When the (0001) surface of CdIn3 [P63/mmc] (13.5 Å thick) is calculated with PBE+D3(BJ) (remark: doubtful), the density of states at the Fermi level is 0.469 states/eV per atom.
We ran PBEsol on neutral In on the Ga site (site 2 of 6) in ordered In0.25Ga0.75As0.5P0.5 [Pm] (32 atoms per supercell) and found that its average displacement of first-nearest-neighbor atoms away from the defect site is 0.139 angstrom and its maximum change in position of a host atom is 0.166 angstrom.
We ran PBEsol on the (010) surface of ordered Ge0.5Si0.5P [Cm] (6.9 Å thick) and found that its mean nearest-neighbour distance is 2.254 angstrom, its distance between the top and bottom atomic planes of the slab is 6.368 angstrom and its minimum nearest-neighbour distance is 2.200 angstrom.
When Y3TlZnAs3P [R3m] is calculated with PBE, the hole eff. mass (directional harmonic avg.) is 0.796 m₀ and the formation energy referenced to the P-43m phases of Y3TlZnP4 and Y3TlZnAs4 is -0.279 meV atom⁻¹.
When the (10-10) surface of InTe [P63/mmc] (7.5 Å thick) is calculated with LDA (remark: doubtful), the density of states within about 0.2 eV of the Fermi energy is 0.462 states/eV per atom.
We ran PBEsol on the (0001) surface of beta-Si3N4 [P63/m] (5.8 Å thick) and found that its specific surface energy is 2.81 J m-2. When Si3N4 (phase not stated) is measured, the mean surface energy is 1.8 J/m² (clean powder surface).
We ran PBE on the (110) surface of vacancy-ordered double perovskite Cs2PbCl6 [Fm-3m] (3.8 Å thick) and found that its CBM depth below vacuum is 5.41 eV.
We ran r²SCAN+rVV10 on a freestanding sheet of 3R graphite (C) (number of layers: 2) and found that its cleaving energy is 0.40 J m-2.